At the HSE06 level, Ti2CoAl3 [R-3m] (on the lattice of Ti2AgAl3) shows a lowest Γ-point phonon frequency excluding acoustic modes (imaginary reported as negative) of 84.63 cm^-1.
According to optPBE-vdW, monoclinic Al2SSi2Te [P2/m, no. 10] has a volume of 25 Å³/atom.
At the PBEsol level, triclinic GaInO8Sb2 [P-1, no. 2] shows a lowest Γ-point phonon frequency excluding acoustic modes (imaginary reported as negative) of 98.69 cm^-1.
At the PET-OMat-S+D3(BJ) (machine-learned potential) level, cubic AsFeNb [F-43m, no. 216] shows a Hill-averaged shear modulus GH of 112.8 GPa, an isotropic Young's modulus in the Voigt–Reuss–Hill (VRH) scheme of 285.8 GPa, a single-crystal elastic constant C11 of 373.1 GPa, a single-crystal elastic constant C12 of 120.3 GPa, a single-crystal elastic constant C44 of 104.5 GPa and a νH of 0.267.
According to CHGNet 0.3.0 (machine-learned potential), monoclinic As2Ga3Sb [Cm, no. 8] has a volume of 26 Å³/atom.
At the HSE06 level, B3P2Sb [P-4m2] shows a mass per unit volume of 4.429 g cm⁻³, a mean nearest-neighbour (NN) spacing of 2.044 angstrom, a unit-cell parameter a of 3.360 angstrom, a lattice parameter c of 14.36 angstrom and an avg. NN distance at the B site (4 neighbors) of 2.066 angstrom.
At the HISS level, SrZnO2 [P3121] shows a single-crystal elastic constant C33 of 145.8 GPa, a single-crystal elastic constant C44 of 38.24 GPa, a largest normal-mode wavenumber at the simulation cell's Brillouin-zone center of 670.5 cm^-1, a νH of 0.347, a longitudinal wave velocity of the polycrystalline aggregate of 5.532 km/s and a transverse wave speed cT in a polycrystalline solid of 2.675 km/s.
At the PBEsol level, AgScO2 [P63/mmc] shows a volume of 14 Å³/atom.
According to r2SCAN, rhombohedral barium bismuth oxide (strained +3.38% in shear between [1-100] and [0001]) (remark: doubtful: the cells may differ in a second way, such as a distortion that only some of them made, so their differences needn't come from the stated change) has a strain energy of 1.530 meV per atom and a shearing stress of 1.348 GPa.
According to PET-OMat-S (machine-learned potential), Ti3MoRu2 [Cmmm] (remark: without LO-TO splitting) has a highest Γ-point phonon frequency of 273 cm^-1.
According to PBEsol+SOC, Sr2Cr3As2O2 [I-4m2] has a net spin moment of 0.4 Bohr magnetons per atom.
At the HSE06 level, stannite Ag2SnTe4Zn shows a computed Eg^dir of 0.398 eV and a hole effective mass (harmonic mean over directions) of 0.140 m₀.